Task: estimate the r²SCAN+rVV10 shifted to the HSE06 gap result for KYbBr3 [Cm, No. 8].
Answer: calculated onset–gap separation (E_onset − E_gap) 0.93 eV, E_onset (direct absorption, α = 10/μm) 3.72 eV, direct absorption coefficient at 589 nm 0.00 per μm and photovoltaic efficiency limit of a 0.5 μm film from direct optical transitions 7.2 %

Task: estimate the r²SCAN+rVV10 shifted to the HSE06 gap result for GaSb (gallium antimonide) [P4_2/mnm, No. 136].
Answer: calculated onset–gap separation (E_onset − E_gap) 0.28 eV, E_onset (direct absorption, α = 10/μm) 2.14 eV, direct absorption coefficient at 589 nm 9.4 per μm and photovoltaic efficiency limit of a 0.5 μm film from direct optical transitions 19.5 %